Compound; Space group; Functional; Result
calcium magnesium sulfide (CaMg4S5); C2/m; r²SCAN; E(VB) − E(VB−1) 0.00 eV
Ba7H12Br2; P-6; r²SCAN; "electron effective mass in the ab plane 6.1 m₀; electron mass parallel to the c-axis 0.70 m₀"
intermetallic CaY2In3; P4/mmm; r²SCAN; "stiffness coefficient c11 69.5 GPa; stiffness coefficient c12 41.1 GPa; stiffness coefficient c13 46.4 GPa; stiffness coefficient c33 64.6 GPa; stiffness coefficient c44 45.4 GPa; stiffness coefficient c66 47.9 GPa"
intermetallic CaMg2Zn10; Fmmm; r²SCAN; computed E_gap 0.00 eV